{"formula": "epsilon-FeSi-type NiSi(001) surface", "case": "6.7 Å film", "xc": "LDA", "density of electronic states g(E) within roughly 0.2 eV on either side of the Fermi level [states/eV per atom]": 0.361}
{"formula": "ZrNb2CN2(010) surface", "sg": "Immm, orthorhombic", "case": "9.0 Å film", "xc": "GGA-PBEsol", "remark": "doubtful: the k-mesh, or the interpolation on it, may be too coarse", "density of electronic states g(E) within roughly 0.2 eV on either side of the Fermi level [states/eV per atom]": 0.426}
{"formula": "FeB4", "sg": "Pnnm", "case": "(010) surface, 10.5 Å film", "xc": "WC", "density of electronic states g(E) within roughly 0.2 eV on either side of the Fermi level [states/eV per atom]": 0.257}
{"formula": "NbWCN", "sg": "P3m1, trigonal", "xc": "GGA-PBE", "density of electronic states g(E) within roughly 0.2 eV on either side of the Fermi level [states/eV per atom]": 0.136}
{"formula": "PtPdTe2Se2", "sg": "Pm, monoclinic", "case": "free-standing 2D crystal, 2 layers", "xc": "r²SCAN+rVV10", "density of electronic states g(E) within roughly 0.2 eV on either side of the Fermi level [states/eV per atom]": 0.262}
{"formula": "RuAl2N3(010) surface", "sg": "Pmmn, orthorhombic", "case": "6.2 Å film", "xc": "LDA", "density of electronic states g(E) within roughly 0.2 eV on either side of the Fermi level [states/eV per atom]": 0.558}
{"formula": "NiAs-type MoN(10-10) surface", "case": "5.0 Å film", "xc": "GGA-PBE", "density of electronic states g(E) within roughly 0.2 eV on either side of the Fermi level [states/eV per atom]": 0.555}
{"formula": "MnFe(110) surface", "sg": "P4/mmm, tetragonal", "case": "5.1 Å film", "xc": "LDA", "remark": "doubtful", "density of electronic states g(E) within roughly 0.2 eV on either side of the Fermi level [states/eV per atom]": 2.308}